First-principles data

| compound | symmetry | case | method | remark | result |
|---|---|---|---|---|---|
| sinoite (disilicon dinitride oxide) | - | $\mathrm{O_{N}}$–$\mathrm{H_{i}}$ pair, charge -1, spin 1/2, about C1 symmetry, nucleus: O with 2 Si at 1.63 Å, part of the defect, 3.88 Å from the atom with the most spin | r2SCAN on HSE06 geometries | this charge is never the stable one | quadrupole coupling eQVzz/h of ¹⁷O -5.06 MHz; net spin on the atom (in its Voronoi cell) 0.002 electrons |
| low quartz (silica) | - | $\mathrm{P_{O}}$, charge +1, spin 1, about C1 symmetry, nucleus: O with 2 Si at 1.59 to 1.62 Å, 3.09 Å from the atom with the most spin | r2SCAN on HSE06 geometries | the ground state is unsure | quadrupole coupling eQVzz/h of ¹⁷O -5.07 MHz; net spin on the atom (in its Voronoi cell) 0.041 electrons |
| monoclinic ZrO2 | P21/c | As on Zr's site, charge -2, spin 1/2, about C1 symmetry, nucleus: O with 1 As at 1.85 Å and 2 Zr at 2.04 to 2.19 Å, 1.85 Å from the atom with the most spin | r2SCAN on HSE06 geometries | this charge is never the stable one | quadrupole coupling eQVzz/h of ¹⁷O -3.99 MHz; net spin on the atom (in its Voronoi cell) 0.064 electrons |
| cubic yttrium oxide | - | $\mathrm{F_{O}}$, charge 0, spin 1/2, about C1 symmetry, nucleus: O with 4 Y at 2.21 to 2.29 Å, 4.32 Å from the atom with the most spin | r2SCAN on HSE06 geometries | this charge is never the stable one | quadrupole coupling eQVzz/h of ¹⁷O -0.93 MHz; net spin on the atom (in its Voronoi cell) 0.063 electrons |
| ordered Hf$_{0.5}$Zr$_{0.5}$O$_2$ | No. 7 | $\mathrm{Ti_{Hf}}$, polar orthorhombic phase, Hf and Zr in alternate (001) planes, charge +1, spin 1/2, about C1 symmetry, nucleus: O with 1 Ti at 1.89 Å, 1 Zr at 2.25 Å and 1 Hf at 2.52 Å, 2.29 Å from the atom with the most spin | r2SCAN on HSE06 geometries | a lower, rearranged state exists | quadrupole coupling eQVzz/h of ¹⁷O -5.33 MHz; net spin on the atom (in its Voronoi cell) 0.363 electrons |
| alpha-alumina | - | $\mathrm{Zr_{Al}}$, charge -1, spin 1, about C3 symmetry, nucleus: O with 3 Al at 1.78 to 1.91 Å and 1 Zr at 2.12 Å, 2.12 Å from the atom with the most spin, mean of 3 alike | r2SCAN on HSE06 geometries | - | quadrupole coupling eQVzz/h of ¹⁷O 2.43 MHz; net spin on the atom (in its Voronoi cell) 0.103 electrons |
| m-hafnium oxide | - | $\mathrm{Cu_{Hf}}$, charge -2, spin 1/2, about C1 symmetry, nucleus: O with 1 Cu at 1.91 Å and 2 Hf at 1.99 to 2.09 Å, 1.91 Å from the atom with the most spin | r2SCAN on HSE06 geometries | - | quadrupole coupling eQVzz/h of ¹⁷O -2.64 MHz; net spin on the atom (in its Voronoi cell) 0.072 electrons |
| HfSiO$_4$ (hafnium silicate) | No. 141 | $\mathrm{Va_{O}}$–$\mathrm{Va_{O}}$ pair, charge -1, spin 1/2, about C1 symmetry, nucleus: O with 1 Si at 1.70 Å and 2 Hf at 2.08 to 2.22 Å, 4.08 Å from the atom with the most spin | r2SCAN on HSE06 geometries | this charge is never the stable one; the sign means little, as η is near 1 | quadrupole coupling eQVzz/h of ¹⁷O -2.78 MHz |
| wurtzite ZnO | P63mc | Cr on Zn's site, charge +2, spin 1, about C3v symmetry, nucleus: O with 1 Cr at 1.78 Å and 3 Zn at 2.11 to 2.13 Å, 1.78 Å from the atom with the most spin, mean of 3 alike | r2SCAN on HSE06 geometries | - | quadrupole coupling eQVzz/h of ¹⁷O -2.03 MHz; net spin on the atom (in its Voronoi cell) 0.025 electrons |
| InGaZnO4 | P2/m | N on O's site next to N on O's site, Ga and Zn ordered in rows, charge +3, spin 1/2, on the O site with 2 Ga and 2 Zn at a mean 1.99 Å and the O site with 1 Ga and 3 In at a mean 2.15 Å, about Cs symmetry, nucleus: O with 1 Zn at 1.94 Å and 3 In at 2.14 to 2.30 Å, 2.76 Å from the atom with the most spin, mean of 2 alike | r2SCAN on HSE06 geometries | - | quadrupole coupling eQVzz/h of ¹⁷O 1.57 MHz; net spin on the atom (in its Voronoi cell) 0.020 electrons |
| rutile GeO2 | P42/mnm | vacancy of Ge next to interstitial H, charge -2, spin 1/2, about Cs symmetry, nucleus: O with 2 Ge at 1.78 Å, 2.79 Å from the atom with the most spin, mean of 2 alike | HSE06 | the sign means little, as η is near 1 | quadrupole coupling eQVzz/h of ¹⁷O -6.75 MHz; field-gradient asymmetry η 0.95 |
| bixbyite In2O3 | Ia-3 | Si on In's site next to interstitial O, charge +2, spin 1/2, on the In site with 6 O at a mean 2.19 Å, about C1 symmetry, nucleus: O with 1 O at 1.32 Å and 1 Si at 1.87 Å, part of the defect and with the most spin | HSE06 | the sign means little, as η is near 1 | quadrupole coupling eQVzz/h of ¹⁷O -13.6 MHz; field-gradient asymmetry η 0.95 |